Computed values

Formula, Space group, Method, Result
BaN4, Pnma, r²SCAN, theoretical density 3.44 g/cc; E_compound − E_competing phases 90 meV/atom; E_coh per atom 4.56 eV per atom; N(E_F) 0.26 per eV per atom
CoMn5O4, P4mm, r²SCAN, theoretical density 5.87 g/cc; E_compound − E_competing phases 125 meV/atom; E_coh per atom 4.66 eV per atom; N(E_F) 0.23 per eV per atom
CaIn2Zn2, I4/mmm, r²SCAN, theoretical density 5.97 g/cc; E_compound − E_competing phases 43 meV/atom; E_coh per atom 2.31 eV per atom; N(E_F) 0.36 per eV per atom
Cu2BeGeSe4, I-4, r²SCAN, theoretical density 5.38 g/cc; E_compound − E_competing phases 8 meV/atom; E_coh per atom 3.66 eV per atom
MgTe2Zn, I-42d, r2SCAN+rVV10, theoretical density 4.66 g/cc; E_compound − E_competing phases 16 meV/atom; E_coh per atom 2.89 eV per atom
Cu2HfTe3, C2/m, r2SCAN+rVV10, theoretical density 7.93 g/cc; E_compound − E_competing phases 108 meV/atom; E_coh per atom 4.18 eV per atom
LaCuZnAs2, P3m1, r²SCAN, theoretical density 6.56 g/cc; E_compound − E_competing phases 2 meV/atom; E_coh per atom 3.86 eV per atom
Bi3Tl, R-3m, r2SCAN+rVV10, theoretical density 10.52 g/cc; E_compound − E_competing phases 112 meV/atom; E_coh per atom 2.40 eV per atom; N(E_F) 0.64 per eV per atom
LaAsS, Pnma, r2SCANh, theoretical density 5.67 g/cc; E_compound − E_competing phases 8 meV/atom
Ni2Rh2Sc4SnTe3, Cmm2, r2SCAN+rVV10, theoretical density 7.09 g/cc; E_compound − E_competing phases 37 meV/atom; E_coh per atom 5.10 eV per atom
CuLiO2, P21/c, r2SCAN+U+rVV10, theoretical density 4.85 g/cc; E_compound − E_competing phases -40 meV/atom
GeSiV6, Pm-3, r²SCAN, theoretical density 6.48 g/cc; E_coh per atom 5.02 eV per atom; N(E_F) 1.13 per eV per atom
Pt3Hf4SnS16, R-3m, r2SCAN+rVV10, theoretical density 6.17 g/cc; E_compound − E_competing phases 10 meV/atom; E_coh per atom 5.21 eV per atom
Co2KP2, I4/mmm, r²SCAN, theoretical density 4.15 g/cc; E_compound − E_competing phases -84 meV/atom; E_coh per atom 4.00 eV per atom; N(E_F) 0.34 per eV per atom
In3N5SnZn, P21, r2SCAN+rVV10, theoretical density 6.81 g/cc; E_compound − E_competing phases 7 meV/atom; E_coh per atom 3.85 eV per atom
VSbO3, Pnma, r2SCAN+U, theoretical density 6.21 g/cc; E_compound − E_competing phases 174 meV/atom